Simulation summary

hydroxylated monoclinic ZrO2(-111), with 4.5 bridging OH per nm², surface Zr atom (bonded to 6 O, and to Cl of the adsorbate; 1.7 Å below the adsorbate-free surface's top heavy atom) beside reacted HfCp2Cl2 (split into C10H10ClHf (on O) and Cl (on Zr)), coverage 0.75 per nm²; PBEsol ΔSCF on r²SCAN+rVV10 geometries (remark: its lab check passed, but had no case like this; other products may be lower; less sure for a transition metal in a compound); Zr 3d5/2 chemical shift referenced to the substrate's own Zr 3d5/2 line 0.09 eV